Relaxed structures from a DFT study of these cases:
- an O vacancy with 2 N in place of 2 O beside it near the interface of amorphous HfO2 on amorphous In2O3
- an O vacancy near the interface of amorphous HfO2 on amorphous In2O3

They can include metastable forms and reference structures, such as a clean host or a free molecule. Learned potentials proposed many of the starting structures, and made any amorphous part.

A periodic cell (Hf40In52O158), relaxed in r2SCAN:
250
Lattice="11 0 0 0 11 0 0 0 26.2338" pbc="T T T"
O 10.853 9.51 0.11
Hf 5.358 5.513 0.312
O 5.823 9.527 0.259
O 10.975 4.559 0.373
O 9.515 7.219 0.362
Hf 7.752 8.223 0.373
In 9.818 0.294 0.559
O 1.061 0.819 0.573
O 7.733 0.842 0.625
O 3.757 6.583 0.63
In 1.668 5.784 0.853
O 2.729 3.731 0.978
O 2.842 9.67 1.255
In 5.739 0.391 1.367
In 0.768 2.922 1.416
O 3.764 1.302 1.579
In 4.434 8.362 1.602
O 9.902 1.993 1.848
O 8.67 9.451 1.772
O 6.495 7.469 1.88
In 7.955 2.934 2.021
O 5.519 4.722 2.098
In 10.67 8.472 2.082
O 1.422 7.372 2.283
In 2.154 0.188 2.538
O 6.109 2.091 2.547
In 4.173 3.114 2.689
O 1.002 4.818 2.855
O 8.24 4.799 2.974
O 5.623 10.193 3.187
O 0.232 10.275 3.237
O 1.383 2.003 3.283
In 7.442 9.121 3.416
In 6.506 5.973 3.496
O 4.241 7.507 3.53
In 10.131 5.363 3.639
O 9.835 7.456 3.744
In 10.268 1.367 3.88
In 2.35 6.518 3.933
O 8.246 2.018 4.025
O 3.466 4.532 4.191
In 6.373 0.964 4.514
O 2.76 10.583 4.507
O 4.392 2.036 4.595
O 10.406 3.412 4.645
In 1.535 3.643 4.684
O 7.083 7.576 4.672
O 7.944 10.458 4.926
In 4.27 9.06 4.964
In 0.919 9.748 5.295
O 6.451 4.989 5.412
O 2.267 8.097 5.437
In 8.36 3.55 5.541
O 1.235 5.606 5.597
O 10.672 0.538 5.737
O 9.28 5.474 5.74
In 8.967 7.51 5.711
In 4.815 3.739 5.801
In 3.268 0.931 6.1
O 5.174 10.726 6.118
O 6.726 2.379 6.165
O 1.841 2.58 6.445
O 10.386 8.885 6.514
O 4.672 7.925 6.717
In 9.006 10.54 6.694
In 6.069 6.324 7.149
In 2.668 6.723 7.096
In 10.771 4.954 7.164
O 4.216 5.198 7.245
O 7.641 7.889 7.271
O 4.263 2.348 7.427
O 9.649 3.072 7.393
O 1.914 10.851 7.397
In 0.355 1.558 7.562
In 6.049 1.312 7.778
In 5.826 9.288 7.935
O 7.454 10.742 8.095
O 1.626 5.022 8.182
O 10.182 0.03 8.431
O 10.146 6.501 8.429
In 2.986 3.56 8.54
O 7.305 5.107 8.563
In 0.298 9.115 8.647
O 1.718 7.635 8.663
O 4.758 10.913 8.898
O 5.959 7.571 9.131
In 8.273 7.089 9.158
O 1.58 2.069 9.34
In 8.721 3.396 9.346
In 2.714 0.224 9.463
O 6.663 2.359 9.496
O 10.554 4.208 9.836
O 9.539 8.806 9.81
In 0.772 6.009 9.859
In 8.716 10.746 10.09
O 4.068 4.034 10.218
In 6.055 4.439 10.154
O 1.451 9.878 10.289
O 9.357 1.719 10.644
In 5.667 0.841 10.73
O 6.737 10.036 10.811
In 0.446 2.848 11.133
O 3.598 7.303 11.13
O 3.692 0.89 11.231
O 7.864 4.195 11.231
O 7.841 7.186 11.2
In 5.694 7.867 11.175
O 1.621 4.771 11.539
O 0.455 7.183 11.58
O 5.714 5.753 11.783
In 2.126 8.574 11.809
In 9.597 8.12 11.917
In 3.631 5.303 11.982
O 9.022 10.105 12.266
In 8.375 2.576 12.425
O 6.696 1.297 12.462
O 1.188 1.753 12.806
O 10.264 3.612 12.843
In 3.25 1.956 12.933
In 7.577 5.702 12.87
In 0.168 5.506 13.1
O 6.037 8.58 13.132
In 7.071 10.34 13.095
O 4.442 3.566 13.163
O 0.844 9.52 13.167
O 9.38 6.591 13.346
O 3.391 8.707 13.577
In 10.312 10.659 13.828
O 9.337 1.494 13.987
O 7.288 3.664 14.141
O 3.895 5.959 14.076
O 1.447 4.141 14.343
O 3.77 0.69 14.468
Hf 0.24 2.577 14.587
In 2.276 10.115 14.641
O 6.383 6.188 14.651
Hf 4.853 7.856 14.682
Hf 5.362 4.3 14.833
O 0.664 6.534 14.916
O 9.315 9.205 14.993
O 7.026 0.221 15.082
O 0.67 0.493 15.257
Hf 7.993 2.146 15.547
Hf 2.397 5.606 15.49
O 9.698 3.436 15.646
O 3.582 3.908 15.935
O 6.521 8.498 15.862
Hf 10.483 7.832 16.011
O 1.368 8.708 16.018
Hf 5.005 0.556 16.086
O 5.907 2.505 16.09
O 9.059 6.094 16.11
O 4.029 9.635 16.068
O 3.662 7.071 16.319
O 9.188 0.811 16.562
O 0.985 2.482 16.611
Hf 8.198 10.03 16.61
Hf 7.191 6.835 16.696
O 5.808 5.188 16.798
Hf 9.366 4.533 17.285
O 8.695 8.14 17.346
O 10.371 9.783 17.339
Hf 0.261 0.638 17.412
O 3.663 1.174 17.419
O 1.797 5.164 17.38
Hf 2.844 8.58 17.357
O 7.997 3.041 17.467
O 6.303 10.681 17.47
Hf 2.601 3.223 17.571
O 0.078 7.191 17.972
Hf 6.296 3.88 18.103
O 1.776 10.303 18.09
O 7.765 5.407 18.407
O 4.44 3.25 18.62
O 6.45 7.698 18.586
O 10.661 4.392 18.766
O 4.102 9.342 18.907
O 8.291 10.169 18.9
O 10.155 1.515 19.002
O 1.612 1.733 18.99
Hf 10.014 8.672 19.047
O 2.694 7.186 19.149
Hf 1.075 5.939 19.249
Hf 6.239 9.678 19.171
Hf 3.12 0.33 19.255
O 2.203 4.092 19.606
O 5.123 0.287 19.85
O 8.862 7.393 20.029
Hf 0.286 2.958 20.069
O 5.981 4.594 20.146
Hf 7.01 6.539 20.184
Hf 8.901 0.596 20.313
O 10.48 10.144 20.431
Hf 4.051 3.651 20.538
O 7.224 1.907 20.589
O 0.321 7.675 20.587
Hf 3.533 8.232 20.596
O 5.323 7.562 20.906
O 2.405 10.107 20.887
O 3.482 1.745 20.97
O 0.285 5.092 21.134
O 7.008 10.21 21.109
O 8.446 5.197 21.211
O 9.621 2.529 21.255
Hf 5.714 0.863 21.642
Hf 7.432 3.607 21.761
Hf 9.782 6.641 21.828
O 3.225 4.847 21.922
Hf 0.753 9.343 21.933
O 1.121 2.636 21.973
O 7.692 7.572 22.106
O 5.372 2.895 22.202
O 9.072 0.243 22.324
O 2.486 7.885 22.251
O 9.909 8.601 22.739
O 4.265 10.948 22.742
Hf 2.557 1.167 22.763
O 0.728 0.322 22.871
Hf 1.239 4.569 22.942
O 6.329 5.057 22.89
Hf 7.958 9.59 22.884
Hf 10.214 1.799 23.093
O 0.382 6.451 23.362
O 8.146 2.873 23.459
O 6.764 0.317 23.569
Hf 4.402 4.499 23.573
Hf 6.676 6.844 23.699
O 6.104 8.834 23.696
O 3.01 2.832 23.816
O 10.74 3.635 23.933
O 8.929 6.285 23.969
O 1.074 9.047 24.029
O 4.654 6.477 24.148
Hf 2.6 7.317 24.19
O 2.509 5.263 24.388
Hf 4.998 10.288 24.565
O 2.898 0.442 24.81
Hf 10.403 7.867 24.778
O 9.429 1.146 24.894
O 8.475 8.98 24.853
Hf 7.445 1.762 25.049
O 3.522 8.938 25.007
In 9.408 4.671 25.265
O 5.418 1.157 25.543
O 4.976 3.914 25.451
O 6.875 6.548 25.707
O 1.236 7.338 25.734
Hf 1.815 10.011 25.776
In 3.52 2.245 25.858
O 7.875 3.531 26.15
